Calculated properties

At the r2SCAN level, Hf3RhIr2Al3 [P-62m] shows a n(Hf 5d) per atom summed over filled states of 3.0, an E_F-referenced center of mass of the occupied Hf 5d partial DOS of -2.91 eV, a n(Rh 4d) per atom summed over filled states of 8.5, an E_F-referenced center of mass of the occupied Rh 4d partial DOS of -3.08 eV, a n(Ir 5d) per atom summed over filled states of 8.0 and an E_F-referenced center of mass of the occupied Ir 5d partial DOS of -3.36 eV.

According to r2SCAN+rVV10, Sb16Te3 [R-3m] has a n(Sb 5s) per atom summed over filled states of 1.8, an E_F-referenced center of mass of the occupied Sb 5s partial DOS of -9.51 eV, a n(Sb 5p) per atom summed over filled states of 3.1, an E_F-referenced center of mass of the occupied Sb 5p partial DOS of -3.58 eV, a n(Te 5s) per atom summed over filled states of 1.9 and an E_F-referenced center of mass of the occupied Te 5s partial DOS of -11.83 eV.

According to r2SCAN, BaCaCu2P2 [#164] has a n(Ba 5p) per atom summed over filled states of 6.0, an E_F-referenced center of mass of the occupied Ba 5p partial DOS of -13.95 eV, a n(Cu 3d) per atom summed over filled states of 9.8, an E_F-referenced center of mass of the occupied Cu 3d partial DOS of -3.31 eV, a n(P 3p) per atom summed over filled states of 4.7 and an E_F-referenced center of mass of the occupied P 3p partial DOS of -3.10 eV.

At the r2SCAN level, Sr2Mn2CuAs2O2 [I-4m2] shows a n(Mn 3d) per atom summed over filled states of 5.3, an E_F-referenced center of mass of the occupied Mn 3d partial DOS of -3.36 eV, a n(Cu 3d) per atom summed over filled states of 9.8, an E_F-referenced center of mass of the occupied Cu 3d partial DOS of -2.89 eV, a n(As 4s) per atom summed over filled states of 1.7 and an E_F-referenced center of mass of the occupied As 4s partial DOS of -11.16 eV.

At the r2SCAN level, Ba3As2P4O16 [#15] shows a n(P 3p) per atom summed over filled states of 1.1, a barycentre of the filled part of the P 3p band referenced to the valence band edge E_v of -4.84 eV, a n(O 2p) per atom summed over filled states of 5.1 and a barycentre of the filled part of the O 2p band referenced to the valence band edge E_v of -2.75 eV.

According to r2SCAN, HfMo3 [#71] has a n(Hf 5d) per atom summed over filled states of 3.0, an E_F-referenced center of mass of the occupied Hf 5d partial DOS of -2.17 eV, a n(Mo 4d) per atom summed over filled states of 5.2 and an E_F-referenced center of mass of the occupied Mo 4d partial DOS of -2.23 eV.

According to r2SCAN, SrNi5P2 [Immm] has a n(Ni 3d) per atom summed over filled states of 8.9, an E_F-referenced center of mass of the occupied Ni 3d partial DOS of -2.11 eV, a n(P 3p) per atom summed over filled states of 4.0 and an E_F-referenced center of mass of the occupied P 3p partial DOS of -5.25 eV.

At the r2SCAN+rVV10 level, CsK2LiBr4 [Cmcm] shows a n(Cs 5p) per atom summed over filled states of 6.0, a barycentre of the filled part of the Cs 5p band referenced to the valence band edge E_v of -6.55 eV, a n(K 3p) per atom summed over filled states of 6.0, a barycentre of the filled part of the K 3p band referenced to the valence band edge E_v of -11.41 eV, a n(Br 4p) per atom summed over filled states of 5.8 and a barycentre of the filled part of the Br 4p band referenced to the valence band edge E_v of -0.71 eV.

According to r2SCAN, HfZr3Fe4 [#123] has a n(Hf 5d) per atom summed over filled states of 3.1, an E_F-referenced center of mass of the occupied Hf 5d partial DOS of -2.19 eV, a n(Zr 4d) per atom summed over filled states of 3.2, an E_F-referenced center of mass of the occupied Zr 4d partial DOS of -2.12 eV, a n(Fe 3d) per atom summed over filled states of 6.9 and an E_F-referenced center of mass of the occupied Fe 3d partial DOS of -1.53 eV.

At the r2SCAN level, Mn3Pt [#194] shows a n(Mn 3d) per atom summed over filled states of 5.6, an E_F-referenced center of mass of the occupied Mn 3d partial DOS of -3.41 eV, a n(Pt 5d) per atom summed over filled states of 9.1 and an E_F-referenced center of mass of the occupied Pt 5d partial DOS of -4.05 eV.

At the r2SCAN+rVV10 level, Zr3SeCl7 [#156] shows a n(Zr 4d) per atom summed over filled states of 2.7, a n(Se 4p) per atom summed over filled states of 4.4, a barycentre of the filled part of the Se 4p band referenced to the valence band edge E_v of -2.86 eV, a n(Cl 3p) per atom summed over filled states of 5.4 and a barycentre of the filled part of the Cl 3p band referenced to the valence band edge E_v of -4.67 eV.

At the r2SCAN level, BaAg6P2 [#123] shows a n(Ba 5p) per atom summed over filled states of 6.0, an E_F-referenced center of mass of the occupied Ba 5p partial DOS of -13.68 eV, a n(Ag 4d) per atom summed over filled states of 9.8, an E_F-referenced center of mass of the occupied Ag 4d partial DOS of -4.79 eV, a n(P 3p) per atom summed over filled states of 4.3 and an E_F-referenced center of mass of the occupied P 3p partial DOS of -2.78 eV.